DFT results

monoclinic hafnium(IV) oxide (P21/c), Cu atom occupying a Hf lattice site, N↑ − N↓ equivalent to 2 μB at q = -1 and 1 μB at q = -2, higher-lying local minimum at q = -2 by r2SCAN meta-GGA (remark: the spin is unsure; the host also self-traps holes; such energies were too low in their lab check) => classical (Franck-Condon) emission energy for radiative hole capture at charge -2 0.74 eV, vertical photoionization energy for hole emission from charge state -1 2.40 eV